Calculated properties

According to r2SCAN, an In atom (bonded to 6 O; 2.56 Å from the defect) at interstitial H (charge -1; as a hydroxyl; nearest metals In at 2.6 Å, Zn at 2.7 Å, In at 2.8 Å, Zn at 2.8 Å and Zn at 2.9 Å) in amorphous InZnO_x (In/Zn = 1/2) (remark: not checked against measurements; a learned potential made the glass; metals trap two of the electrons, and in HSE06 such forms are almost never as stable as charge +1; includes a lasting rearrangement of the glass; without the cell's charged background, about 0.2 eV higher per unit of positive charge; with the core hole its sign may differ) has an In 1s BE shift (initial state only) vs. mean In BE of the defect-free film of -0.17 eV and an In 1s BE shift (initial state only, same atom, defective minus pristine) of -0.12 eV.
At the r2SCAN+rVV10 level, AlCl₃(ads) on bare monoclinic-phase ZrO₂(-111) (adsorbed without dissociation, 0.75/nm²) (remark: at best metastable, as a reacted form is lower in r2SCAN+rVV10) shows a surface preparation energy (distortion to the adsorption geometry) of 0.80 eV, an energy cost of distorting the adsorbate from its free geometry to its adsorbed geometry of 0.92 eV, a ΔE_int of the deformed adsorbate and slab of -5.22 eV, a nonlocal dispersion contribution to the adsorption energy of -0.40 eV, a change in zero-point energy upon adsorption of 0.04 eV and a highest adsorbate harmonic frequency of 806 cm-1.